Calculated properties

Task: estimate the r²SCAN+rVV10 result for rhombohedral BiAuTe2 in #166.
Answer: formation energy relative to the convex hull 196 meV per atom, cohesive energy per atom 2.83 eV/atom, ρ_calc 7.18 g cm⁻³ and formation enthalpy with spin-orbit coupling 0.085 eV/atom